At the r2SCAN+rVV10 level, a Br atom (bonded to Mg of the surface; accepting an H bond from O) of reacted HBr (split into Br (on Mg) and H (on O)) on pristine MgO(100) (adsorbed at an areal density of 0.71/nm²) (remark: other products may be lower) shows a r(Br_ads–Mg_surf) of 2.68 Å, a H···acceptor distance of the hydrogen bond accepted from O of 2.06 Å and a vertical distance above the highest heavy atom of the adsorbate-free surface of 2.7 Å.